DFT results

Cd2SSe in P4/mmm (-1% biaxial strain in the (001) plane) was studied in PET-MAD-S 1.6 (machine-learned potential), where its total energy per atom referenced to zero strain equals 1.856 meV atom⁻¹ and its mean in-plane normal stress in the tension-positive convention equals -1.412 GPa.

Within MACE-MPA-0 (machine-learned potential), TaWCN in Pmm2 (+2% biaxial (001) strain at constant perpendicular cell length) is found to have a total energy per atom referenced to zero strain of 18.56 meV atom⁻¹ and a mean in-plane normal stress in the tension-positive convention of 13.38 GPa.

Within GFN1-xTB (tight binding), ordered Ge₀.₂Sn₀.₈ in R-3m (+2.4% uniaxial deformation along [010], cell otherwise fixed) is found to have a total energy per atom referenced to zero strain of 4.961 meV atom⁻¹ and a uniaxial normal stress (compression negative) of 1.961 GPa.

LiAgTa₂O₆ in R32 (+3% biaxial (0001) strain at constant perpendicular cell length) was studied in PET-OMat-S (machine-learned potential), where its total energy per atom referenced to zero strain equals 19.36 meV atom⁻¹ and its mean in-plane normal stress in the tension-positive convention equals 8.069 GPa.

Within PET-MAD-S 1.6 (machine-learned potential), InScAl2O6 in P21/c (-0.5% biaxial strain in the (001) plane) is found to have a total energy per atom referenced to zero strain of 0.482 meV atom⁻¹ and a mean in-plane normal stress in the tension-positive convention of -1.465 GPa.

Within MACE-MPA-0 (machine-learned potential), ordered In₁.₅Ga₀.₅NAs in P-4m2 (+2% biaxial (100) strain at constant perpendicular cell length) is found to have a total energy per atom referenced to zero strain of 8.141 meV atom⁻¹ and a mean in-plane normal stress in the tension-positive convention of 3.054 GPa.

Within r2SCAN meta-GGA, β-Sn3N4 in P63/m (-0.75% uniaxial strain along [0001]) is found to have a total energy per atom referenced to zero strain of 0.628 meV atom⁻¹ and a uniaxial normal stress (compression negative) of -1.681 GPa.

ordered Hf₀.₅Ti₀.₅SiC₂ in P3m1 (-3% (0001) biaxial strain) was studied in vdW-DF-cx, where its total energy per atom referenced to zero strain equals 27.58 meV atom⁻¹ and its mean in-plane normal stress in the tension-positive convention equals -12.46 GPa.

Within PET-OMat-S (machine-learned potential), ordered Ge₀.₂Si₀.₈C in R3m (-1.5% (0001) biaxial strain) is found to have a total energy per atom referenced to zero strain of 8.455 meV atom⁻¹ and a mean in-plane normal stress in the tension-positive convention of -8.651 GPa.

ordered ZnGa₀.₅Al₁.₅O₄ in Cm (+1.6% (100) biaxial strain) was studied in SevenNet-0 (machine-learned potential), where its total energy per atom referenced to zero strain equals 5.553 meV atom⁻¹ and its mean in-plane normal stress in the tension-positive convention equals 5.154 GPa.

Within r2SCAN meta-GGA, Zn3InAlO6 in R3m (+2% uniaxial strain along [0001]) is found to have a total energy per atom referenced to zero strain of 2.848 meV atom⁻¹ and a uniaxial normal stress (compression negative) of 4.121 GPa.

LiI in P63mc (+1.2% biaxial strain in the (0001) plane) was studied in PET-OMat-S (machine-learned potential), where its total energy per atom referenced to zero strain equals 0.754 meV atom⁻¹ and its mean in-plane normal stress in the tension-positive convention equals 0.296 GPa.

In₅GaAs₆ in Pm (+1.5% biaxial (010) strain at constant perpendicular cell length) was studied in PET-OMAD-S (machine-learned potential), where its total energy per atom referenced to zero strain equals 4.924 meV atom⁻¹ and its mean in-plane normal stress in the tension-positive convention equals 1.841 GPa.

Cu₂CdSnO₄ in C2/m (-3.6% (100) biaxial strain) was studied in GGA-PBEsol, where its total energy per atom referenced to zero strain equals 21.45 meV atom⁻¹ and its mean in-plane normal stress in the tension-positive convention equals -6.981 GPa.

Within MACE-MPA-0 (machine-learned potential), Mn₂Te₃ in R-3c (-0.8% (0001) biaxial strain) is found to have a total energy per atom referenced to zero strain of 0.568 meV atom⁻¹ and a mean in-plane normal stress in the tension-positive convention of -0.448 GPa.

ordered MoS₀.₅Se₀.₅Te in P3m1 (-1.5% (0001) biaxial strain) was studied in SevenNet-0+D3(BJ) (machine-learned potential), where its total energy per atom referenced to zero strain equals 5.992 meV atom⁻¹ and its mean in-plane normal stress in the tension-positive convention equals -3.042 GPa.

Within GGA-PBEsol, beta-Ge₃N₄ (+1.2% uniaxial strain parallel to [1-100]) is found to have a total energy per atom referenced to zero strain of 1.057 meV atom⁻¹ and a uniaxial normal stress (compression negative) of 2.497 GPa.

Within GGA-PBEsol, ordered VSe₀.₅S₀.₅ in Pmmn (+1.6% biaxial (010) strain at constant perpendicular cell length) (remark: doubtful) is found to have a total energy per atom referenced to zero strain of 6.172 meV atom⁻¹.

Within GGA-PBE, Li₂O in Fm-3m (+1.2% (110) biaxial strain) (remark: doubtful: it includes the strain energy of another functional's geometry) is found to have a total energy per atom referenced to zero strain of -0.475 meV atom⁻¹.

ordered Mg₀.₅Zn₀.₅F₂ in Cmmm (-0.8% uniaxial strain parallel to [010]) was studied in GGA-PBE, where its total energy per atom referenced to zero strain equals 0.371 meV atom⁻¹ and its uniaxial normal stress (compression negative) equals -1.231 GPa.

ZnS in P3m1 (-1.2% (0001) biaxial strain) was studied in Stillinger-Weber (force field), where its total energy per atom referenced to zero strain equals 2.079 meV atom⁻¹ and its mean in-plane normal stress in the tension-positive convention equals -1.527 GPa.

Within PBE+D3(BJ), trigonal Te in P3₂21 (-4.5% uniaxial strain parallel to [1-100]) is found to have a total energy per atom referenced to zero strain of 6.948 meV atom⁻¹ and a uniaxial normal stress (compression negative) of -1.541 GPa.

Within DFT-LDA, ordered Sn₀.₅Ge₀.₅Se in Pmc2₁ (-3% uniaxial strain parallel to [100]) is found to have a total energy per atom referenced to zero strain of 4.412 meV atom⁻¹ and a uniaxial normal stress (compression negative) of -1.986 GPa.

rutile TiO₂ in P4₂/mnm (+2% uniaxial deformation along [001], cell otherwise fixed) was studied in Buckingham (force field), where its total energy per atom referenced to zero strain equals 5.423 meV atom⁻¹ and its uniaxial normal stress (compression negative) equals 8.427 GPa.